First-principles data

compound; symmetry; case; theory; remark; result
intermetallic NaRhSn; Pnma, no. 62; (101) face; DFT-r2SCAN; on (101), with the saddle 0.17 eV below the gas; r2SCAN CO2(g) dissociative chemisorption barrier 0.00 eV
intermetallic In2Bi; P63/mmc, no. 194; (11-20) face; DFT-r2SCAN; on (11−20), next to In; "r2SCAN CO2(g) dissociative chemisorption barrier 1.4 eV; r2SCAN CO2* dissociation barrier 1.48 eV; energy of the CO2 dissociation transition state with the r2SCAN functional 1.40 eV"
cesium bismuth sulfide Cs4Bi2S; C2/m, no. 12; (20-1) face; DFT-r2SCAN; on (20−1), C next to Cs, O to Bi and Cs; "r2SCAN CO2(g) dissociative chemisorption barrier 1 eV; r2SCAN CO2* dissociation barrier 1.74 eV; energy of the CO2 dissociation transition state with the r2SCAN functional 1.00 eV; dissociative chemisorption energy of CO2 with fragments on neighbouring sites at the r²SCAN level 0.74 eV"
Li4Rh4Pd4Pt4Ge3Si3; C2/m; (100) surface; DFT-r2SCAN; on (100), C next to Pt, O to Pd and Si; "r2SCAN CO2(g) dissociative chemisorption barrier 0.32 eV; r2SCAN CO2* dissociation barrier 0.65 eV; energy of the CO2 dissociation transition state with the r2SCAN functional 0.32 eV; dissociative chemisorption energy of CO2 with fragments on neighbouring sites at the r²SCAN level -0.49 eV"
intermetallic Pt2GaAl; P21, no. 4; (100) face; DFT-r2SCAN; on (100), C next to Pt, O to Al; "r2SCAN CO2(g) dissociative chemisorption barrier 0.97 eV; r2SCAN CO2* dissociation barrier 1.10 eV; energy of the CO2 dissociation transition state with the r2SCAN functional 0.97 eV"
intermetallic MgCr4Pd5Pt2; P4/mmm, no. 123; (001) face; DFT-r2SCAN; on the MgPd side of (001), C next to Pd, O to Mg and Pd; "r2SCAN CO2(g) dissociative chemisorption barrier 0.13 eV; r2SCAN CO2* dissociation barrier 0.95 eV; energy of the CO2 dissociation transition state with the r2SCAN functional 0.13 eV; dissociative chemisorption energy of CO2 with fragments on neighbouring sites at the r²SCAN level -0.50 eV"